crystal & system & functional & remark & result \\
\hline
Si substituting for C near the SiO$_2$/4H-SiC interfaces on the (0001) and (000-1) faces, model 3 & 0.7 Å into the 4H-SiC from interface 1, the Si face, (0001), of 4H-SiC against SiO2, at a site bonded to 4 Si & HSE06 & one site in one model & net spin magnetic moment in charge state +2 0.00 μ_B; shortest interatomic distance from the Si atom to a bonded neighbour, O, charge state +2 1.834 angstrom; IAO charge of the Si atom, charge state +2 0.21 e \\
near-interface Si_Al in an a-Al$_2$O$_3$/a-SiO$_2$ stack & 0.1 Å into the amorphous Al2O3 from interface 2, at a site bonded to 4 O & HSE06 & one site in one model & net spin magnetic moment in charge state -1 0.00 μ_B; shortest interatomic distance from the Si atom to a bonded neighbour, O, charge state -1 1.663 angstrom; IAO charge of the Si atom, charge state -1 1.51 e \\
In vacancy in the interfacial region of pseudomorphic In$_{0.5}$Ga$_{0.5}$As on InP(001) & 2.2 Å into the In0.5Ga0.5As from interface 1, at a site bonded to 4 As & HSE06 & one site in one model & net spin magnetic moment in charge state -2 1 μ_B; smallest As-As interatomic distance across the vacant site (charge state -2) 3.58 angstrom; largest Hirshfeld-projected spin on any one atom, an As atom, charge state -2 0.23 μ_B \\
Se vacancy with added 2 H near the interface of amorphous Al2O3 on monolayer WSe2 & 1.6 Å into the monolayer WSe2 from interface 1 & HSE06+D3(BJ) & one site in one model & net spin magnetic moment in charge state -3 1 μ_B; largest Hirshfeld-projected spin on any one atom, an W atom, charge state -3 0.59 μ_B \\
interstitial O near the interface of HfO2/SiO2 on Si0.75Ge0.25(001) strained to Si & 0.9 Å into the amorphous SiO2 from interface 1, the upper (001) face of Si0.75Ge0.25 against SiO2, bonded to 2 Si at charge 0, bonded to 2 Si at charge -2 & HSE06 & one site in one model; its rebonding leaves an atom further out short of a bond; the defect moves or rebonds away from this site & net spin magnetic moment in charge state 0 0.00 μ_B; shortest interatomic distance from the O atom to a bonded neighbour, Si, charge state 0 1.626 angstrom; IAO charge of the O atom, charge state 0 -0.92 e \\
N vacancy in the interfacial region of pseudomorphic Al$_{0.5}$Ga$_{0.5}$N on GaN(0001) & 6.0 Å into the Al0.5Ga0.5N from interface 1, the Ga face, (0001), of GaN against Al0.5Ga0.5N, at a site bonded to 2 Al + 2 Ga & HSE06 & one site in one model & net spin magnetic moment in charge state +1 0.00 μ_B; smallest Ga-Ga interatomic distance across the vacant site (charge state +1) 3.14 angstrom \\
nitrogen vacancy near the Si$_3$N$_4$/GaN(1-100) interface & 0.5 Å into the GaN from interface 2, at a site bonded to 3 Ga + 1 Si & HSE06 & one site in one model & net spin magnetic moment in charge state -1 0.00 μ_B; minimum Si-Ga distance across the vacancy (q = -1) 2.70 angstrom \\
one Se atom on free-standing graphene with a single C vacancy whose 3 rim atoms are replaced by N & at the transition state for passing through & rev-vdW-DF2 on r2SCAN+rVV10 geometries & bonds of the sheet break open & net magnetic moment 1 μ_B \\
molybdenum interstitial in hydrogenated silicon nitride glass (SiN:H), 20 at.% hydrogen & charge +2, mean over cells' lowest sites & r²SCAN & the glass is a bond-switching model & total spin magnetic moment 1.5 μ_B \\
near-interface Si_Hf in an a-HfO$_2$/a-SiO$_2$ stack & 0.3 Å into the amorphous HfO2 from interface 2, at a site bonded to 7 O & HSE06 & one site in one model & net spin magnetic moment in charge state +1 1 μ_B; shortest interatomic distance from the Si atom to a bonded neighbour, O, charge state +1 1.579 angstrom; IAO charge of the Si atom, charge state +1 1.76 e; largest Hirshfeld-projected spin on any one atom, an O atom, charge state +1 0.59 μ_B \\
germanium dangling bond back-bonded to three oxygen atoms near the interface of GeO$_2$ with Ge(110) & 2.0 Å into the amorphous GeO2 from interface 2 & HSE06 & one site in one model & net spin magnetic moment in charge state +1 0.00 μ_B; shortest interatomic distance from the Ge atom to a bonded neighbour, O, charge state +1 1.696 angstrom; IAO charge of the Ge atom, charge state +1 1.62 e \\
N-decorated O vacancy near the interface of amorphous SiO$_2$ on amorphous InGaZnO$_4$ (interface model 2) & 0.5 Å into the amorphous SiO2 from interface 2 & HSE06 & one site in one model & net spin magnetic moment in charge state +4 1 μ_B; shortest interatomic distance from the N atom to a bonded neighbour, O, charge state +4 1.134 angstrom; IAO charge of the N atom, charge state +4 0.13 e; largest Hirshfeld-projected spin on any one atom, an N atom, charge state +4 0.45 μ_B \\